First-principles data

According to r2SCAN+rVV10, an Mo adatom at a close-packed step on Mo(110) with Bi at alternate step-edge sites (remark: the adatom is metastable, as it's lower once it enters or rearranges the surface; the slab's magnetism may be an artefact; the added element's arrangement is assumed) has a step attachment energy at the ascending step edge, relative to the terrace (negative if bound to the step) of -0.301 eV.
According to r2SCAN+rVV10, an isolated Ru adatom at the A-type step (square microfacet) of Ru(0001), with every third edge site occupied by Sb (remark: the adatom is metastable, as it's lower once it enters or rearranges the surface; functionals disagree on its spin; the slab's magnetism may be an artefact; the added element's arrangement is assumed) has a step attachment energy at the ascending step edge, relative to the terrace (negative if bound to the step) of -1.289 eV.